DFT results

beryllium cadmium zinc telluride BeCd<sub>2</sub>ZnTe<sub>4</sub> (space group R3m, No. 160), +1% biaxial strain in the (0001) plane by MS0 => calculated E<sub>g</sub> 1.32 eV
L12-ordered Au<sub>3</sub>Cu, +1% biaxial strain in the (110) plane by r²SCAN => E<sub>strain</sub> 1.161 meV/atom, half-trace of the in-plane stress tensor (compression negative) 1.441 GPa